With HSE06 + one-dimensional multiphonon theory, we obtain for O-site Te in monoclinic zirconium oxide (O site with 3 Zr ligands, mean bond length 2.09 Å, net spin moment 0 μB when the charge is 0 and 1 μB when it is -1) (remark: from an extrapolated curve; near or past the s-wave limit, so it only shows fast capture; such values missed their lab check badly, and real capture can be far faster) an electron capture cross section by direct multiphonon emission at room temperature for the defect in charge state 0 of 2.4e-14 cm², an electron capture cross section by direct multiphonon emission at 150 K for the defect in charge state 0 of 3.3e-14 cm², an electron capture cross section by direct multiphonon emission at 450 K for the defect in charge state 0 of 2.1e-14 cm², a C<sub>n</sub> (300 K, direct multiphonon capture, defect charge q = 0 before capture) of 1.6e-07 cm³/s and an E<sub>σ</sub> for electron capture near 300 K, initial charge state q = 0 of -0.01 eV. With HSE06 + one-dimensional multiphonon theory, we obtain for interstitial Ir in m-hafnium dioxide (net spin moment: 1 μB for charge 0, 0 μB for charge -1, metastable defect configuration for charge -1) (remark: one charge is never the lowest (negative U); from an extrapolated curve; near or past the s-wave limit, so it only shows fast capture; such values missed their lab check badly, and real capture can be far faster) an electron capture cross section by direct multiphonon emission at room temperature for the defect in charge state 0 of 4.9e-14 cm², an electron capture cross section by direct multiphonon emission at 150 K for the defect in charge state 0 of 5.6e-14 cm², an electron capture cross section by direct multiphonon emission at 450 K for the defect in charge state 0 of 4.4e-14 cm², a C<sub>n</sub> (300 K, direct multiphonon capture, defect charge q = 0 before capture) of 4.6e-07 cm³/s and an E<sub>σ</sub> for electron capture near 300 K, initial charge state q = 0 of -0.01 eV. Calculations on a H–Hf defect pair (H<sub>i</sub>–Hf<sub>Si</sub>) in α-quartz silicon dioxide (net spin moment: 1 μB for charge 0, 0 μB for charge -1, metastable defect configuration for charge 0) with r2SCAN + one-dimensional multiphonon theory with HSE06 coupling (remark: one charge is never the lowest (negative U); one vibration describes it poorly; other routes probably dominate; depends on where the coupling is taken; such values missed their lab check badly, and real capture can be far faster) yield a direct nonradiative multiphonon hole capture cross section at room temperature, initial charge state -1 of 1.7e-15 cm². Calculations on Pd on Al's site in alpha-Al2O3 (R-3c) (net spin 0 μB at charge +1 and 1 μB at charge 0) with HISS + one-dimensional multiphonon theory with HSE06 coupling (remark: the carrier changes its orbital on the way; such values missed their lab check badly, and real capture can be far faster) yield a direct nonradiative multiphonon hole capture cross section at room temperature, initial charge state 0 of 2.7e-22 cm². With r2SCAN + one-dimensional multiphonon theory with HSE06 coupling, we obtain for Si-site Pt in β-silicon nitride (μ<sub>tot</sub>(q = -1) = 1 μB, μ<sub>tot</sub>(q = -2) = 0 μB) (remark: the spin is unsure; from an extrapolated curve; other routes probably dominate; such values missed their lab check badly, and real capture can be far faster) a direct nonradiative multiphonon hole capture cross section at room temperature, initial charge state -2 of 5.4e-19 cm². With r2SCAN + one-dimensional multiphonon theory with HSE06 coupling, we obtain for N on the Ga site in gallium(III) nitride (GaN) (μ<sub>tot</sub>(q = +1) = 1 μB, μ<sub>tot</sub>(q = 0) = 0 μB) (remark: other routes probably dominate; depends on where the coupling is taken; such values missed their lab check badly, and real capture can be far faster) an electron capture cross section by direct multiphonon emission at room temperature for the defect in charge state +1 of 6.9e-17 cm². With HSE06 + one-dimensional multiphonon theory, we obtain for C on Si's site next to a vacancy of Si in diamond cubic Si (Fd-3m) (net spin 1 μB at charge +1 and 0 μB at charge 0) (remark: the spin is unsure; may be a broken-symmetry spin state; the carrier changes its orbital on the way; from an extrapolated curve; other routes probably dominate; such values missed their lab check badly, and real capture can be far faster) an electron capture cross section by direct multiphonon emission at room temperature for the defect in charge state +1 of 2.2e-24 cm², an electron capture cross section by direct multiphonon emission at 450 K for the defect in charge state +1 of 5.3e-22 cm² and a C<sub>n</sub> (300 K, direct multiphonon capture, defect charge q = +1 before capture) of 4.6e-17 cm³/s. With HISS + one-dimensional multiphonon theory with HSE06 coupling, we obtain for interstitial N in IGZO (InGaZnO<sub>4</sub>) (No. 10) (cation-ordered cell, M = 0 μB at charge +3, M = 1 μB at charge +2) (remark: an unsure charge correction; the repulsion is overstated; such values missed their lab check badly, and real capture can be far faster) a direct nonradiative multiphonon hole capture cross section at room temperature, initial charge state +2 of 7.4e-22 cm². With HISS + one-dimensional multiphonon theory with HSE06 coupling, we obtain for a vacancy–B defect pair (V<sub>Si</sub>–B<sub>Ge</sub>) in zincblende Si<sub>0.5</sub>Ge<sub>0.5</sub> (ordered alloy, total magnetic moment 1 μB for q = 0 and 2 μB for q = -1) (remark: the spin is unsure; the carrier changes its orbital on the way; from an extrapolated curve; other routes probably dominate; such values missed their lab check badly, and real capture can be far faster) an electron capture cross section by direct multiphonon emission at room temperature for the defect in charge state 0 of 3.1e-23 cm² and a direct nonradiative multiphonon hole capture cross section at room temperature, initial charge state -1 of 6.6e-18 cm². Calculations on Al-site Si in aluminum nitride (AlN) (μ<sub>tot</sub>(q = 0) = 1 μB, μ<sub>tot</sub>(q = -1) = 0 μB) with r2SCAN + one-dimensional multiphonon theory with HSE06 coupling (remark: one charge is never the lowest (negative U); such values missed their lab check badly, and real capture can be far faster) yield an electron capture cross section by direct multiphonon emission at room temperature for the defect in charge state 0 of 1.5e-20 cm². Calculations on Si-site Co in 4H-silicon carbide (at the h site of Si, total magnetic moment 4 μ_B for q = -1 and 3 μ_B for q = -2) with HSE06 + one-dimensional multiphonon theory (remark: the spin is unsure; other routes probably dominate; such values missed their lab check badly, and real capture can be far faster) yield an electron capture cross section by direct multiphonon emission at room temperature for the defect in charge state -1 of 4.1e-22 cm², an electron capture cross section by direct multiphonon emission at 150 K for the defect in charge state -1 of 9.1e-23 cm², an electron capture cross section by direct multiphonon emission at 450 K for the defect in charge state -1 of 1.3e-21 cm², a C<sub>n</sub> (300 K, direct multiphonon capture, defect charge q = -1 before capture) of 8.2e-15 cm³/s and an E<sub>σ</sub> for electron capture near 300 K, initial charge state q = -1 of 0.06 eV. Calculations on Ga-site Cr in monoclinic gallia (at the Ga site with 6 O neighbors (average distance 2.00 Å), spin moment 1 μB in the +2 charge state and 2 μB in the +1 charge state, with the +2 charge state in a metastable structure) with HISS + one-dimensional multiphonon theory with HSE06 coupling (remark: may be a broken-symmetry spin state; the carrier changes its orbital on the way; the host also self-traps holes; the repulsion is overstated; such values missed their lab check badly, and real capture can be far faster) yield a direct nonradiative multiphonon hole capture cross section at room temperature, initial charge state +1 of 2.9e-21 cm².